formula, symmetry, system, theory, remark, result
Bi2Sb2Se3Te3, #160, -1% uniaxial strain along [1-100], PBE+D3, doubtful: the gap is so narrow that the bands may be inverted, m_e* 0.17 m₀
ordered NbSe1.5Te0.5, #156, "+2% biaxial strain in the (0001) plane, other dimensions held", PBE+D3(BJ), -, density of states within about 0.2 eV of the Fermi energy 0.950 states/eV per atom; strain energy 8.965 meV atom⁻¹; ⟨σ_∥⟩ (tension positive) 3.324 GPa